Simulation summary

Compound; Space group; Method; E_f [eV per atom]
CuGaBr4; I-4; AM05; -0.75
BaPbHf2O6; Pmm2; MACE-MPA-0 (machine-learned potential); -3.13